Computed values

Ti₅Al₂C₃ MAX phase, substitutional zinc impurity at the aluminum site, on 1 of 8 sublattice sites by PET-MAD-S 1.6 (machine-learned potential) → substitution energy 0.64 eV